Simulation summary

## bare Ge(100) slab with p(2×2) dimer buckling, Hf atom (bonded to 4 N, and to 2 Ge of the surface) of intact adsorbed Hf(NMe2)4, coverage 0.78 per nm²
r2SCAN+rVV10 results
shortest bond length Hf-N: 2.03 Å
longest bond length Hf-N: 2.33 Å
shortest bond length Hf-Ge (to the surface): 3.10 Å
longest bond length Hf-Ge (to the surface): 3.12 Å
height above the adsorbate-free surface's top heavy atom: 1.9 Å